First-principles data

Formula	Symmetry	experiment	Functional	Compression modulus [GPa]
CaAl2C2	P-3m1	-	PET-OMat-S (machine-learned potential)	120
rock-salt YS	Fm-3m	bulk modulus = 93 GPa	r2SCAN meta-GGA	100
ferroelectric LN	-	bulk modulus = 114.9 GPa (trigonal, single crystal, 293 K, Hill average of single-crystal constants, adiabatic, resonance)	DFT (PBEsol)	116
half-Heusler titanium cobalt antimonide	-	-	DFT (PBEsol)	157
fcc potassium metal	-	K (phase not stated): bulk modulus = 3.2 GPa (measurement temperature between 1 and 300 K)	PET-MAD-S 1.6 (machine-learned potential)	3
Mg1 Te2 Zn1	#156	-	DFT (PBEsol)	42
Co2 Si2 Zr1	#69	-	DFT (PBEsol)	200
B2 PdCu	Pm-3m	-	r2SCAN meta-GGA	173
Ga1 Ni2 Ta1	#225	-	PET-OMAD-S (machine-learned potential)	198
NbWSi4	Cmmm	-	DFT (PBEsol)	207
Al1 Cu2 Ni1	#216	-	PET-OMat-S (machine-learned potential)	150
rock-salt cadmium(II) oxide	-	bulk modulus = 140 GPa	DFT (PBEsol)	146